{"formula": "Ca4Hf3O10 in the Ruddlesden-Popper structure", "case": "(001) film, +2% epitaxial strain, P21/c structure", "xc": "DFT (LDA)", "remark": "not checked against measurements; the Ruddlesden-Popper cell can't hold tilts that may lower it", "strain energy relative to the stress-free cell [meV per formula unit]": 216.8, "mean in-plane stress (positive if tensile) [GPa]": 6.1}